Calculated properties

formula & system & theory & remark & result \\
\hline
C–Re pair (neutral atoms, isolated) & lowest electronic state found, spin-unrestricted & scalar-relativistic r²SCAN & - & expectation value of S² (0.2 Å apart) 0.75; expectation value of S² (0.25 Å apart) 0.75; expectation value of S² (0.3 Å apart) 0.75; expectation value of S² (0.35 Å apart) 0.75; expectation value of S² (0.4 Å apart) 0.75; expectation value of S² (0.45 Å apart) 0.75 \\
amorphous In-Ga-Zn-O (In:Ga:Zn = 1:4:1) & In atom (with a share of the trapped electrons; neighbours O at 2.13, 2.24 and 2.24 Å; nearest metal In at 2.82 Å; 2.6 Å from the defect) at interstitial H (charge -1; as a hydroxyl; nearest metals Ga at 2.4 Å, Ga at 2.5 Å, In at 2.6 Å, Ga at 2.7 Å and In at 2.9 Å) & HSE06 on r²SCAN geometries & such values missed their lab check, which had only other elements; a learned potential made the glass; metals trap two of the electrons, and in HSE06 such forms are almost never as stable as charge +1; includes a lasting rearrangement of the glass & quadrupole coupling C_Q of ¹¹⁵In -371 MHz; field-gradient asymmetry η 0.36 \\
amorphous-phase InGaZnO4 & O atom (neighbours Ga at 1.83 Å (which has 4 O), In at 2.11 Å (6 O), In at 2.18 Å (6 O), In at 2.27 Å (6 O)), defect-free, quenched sample 5 & HSE06 ΔSCF on r²SCAN geometries & not checked against measurements; a learned potential made the glass & core-level O 1s binding-energy shift (relative to its element's mean in the defect-free film) 0.28 eV \\
monoclinic HfO2(001) hydroxylated to 7.6 bridged OH groups/nm² & surface O atom (bonded to 2 Hf, and to Hf of the adsorbate; 0.7 Å below the adsorbate-free surface's top heavy atom) beside the adsorbed product of the step O-Hf(NEtMe)3* + H2O → O-Hf(NEtMe)2(OH)* + HNEtMe (earlier: Hf(NEtMe)4 binds at O-H and loses NEtMe as HNEtMe), coverage 0.95 per nm² & r²SCAN+rVV10 & the product may have lower forms & shortest bond length O-Hf 2.03 Å; longest bond length O-Hf 2.14 Å; bond length O-Hf (to the adsorbate) 2.17 Å \\
W (110), bare & reaction Si(OH)(OtBu)3 → C12H27O4Si* + H* (by C-H scission; Si(OH)(OtBu)3 = tris(tert-butoxy)(hydroxy)silane), 1.13 nm² cell, gas at 10 Pa & transition-state theory on rev-vdW-DF2//r²SCAN+rVV10 & this method missed its lab check on sticking probabilities; assumes that the H is carried off; crowded by its periodic images; the adsorbed molecule has a nearly broken bond; with estimated vibrations & log10 of the net rate per site in s⁻¹, ignoring competing reactions (150 °C) 4.2; log10 of the net rate per site in s⁻¹, ignoring competing reactions (250 °C) 4.2; log10 of the net rate per site in s⁻¹, ignoring competing reactions (350 °C) 4.1; log10 of the net rate per site in s⁻¹, ignoring competing reactions (450 °C) 3.9 \\
oxygen vacancy with 2 incorporated hydrogen atoms near the interface of amorphous SiO2 on amorphous InGaZnO4 & 1.3 Å into the amorphous InGaZnO4 from interface 1 & r2SCAN & one site in one model; a lower structure may be missing; the passivant doesn't stay bonded at the defect; includes a wider rearrangement of the stack; an unsure charge correction; not checked against measurements & binding energy (positive if bound) relative to 2 separate atoms of interstitial H 6.0 Å into the amorphous InGaZnO4 (Fermi level at the VBM of amorphous InGaZnO4) -0.40 eV; binding energy (positive if bound) relative to 2 separate atoms of interstitial H 6.0 Å into the amorphous InGaZnO4 (Fermi level at mid-gap of amorphous InGaZnO4) -0.40 eV; binding energy (positive if bound) relative to 2 separate atoms of interstitial H 6.0 Å into the amorphous InGaZnO4 (Fermi level at the CBM of amorphous InGaZnO4) -0.40 eV \\
homogeneous gas reaction BCl3 + SiF2 → BCl2SiClF2 (bond insertion) & - & ωB97X-D3(BJ) & - & reaction entropy at 298 K and 1 bar -144.3 J/(mol K); zero-point contribution to the reaction enthalpy 7.5 kJ/mol \\
surface reaction CCCCC(ads) → CCCC(ads) + C(ads) on Ni-terminated δ-Ni2Si(100) (indexed with b < a < c) & - & optB88-vdW//rev-vdW-DF2 & the same calculation in rev-vdW-DF2 missed its lab check & activation barrier from the adsorbed reactant 1.56 eV \\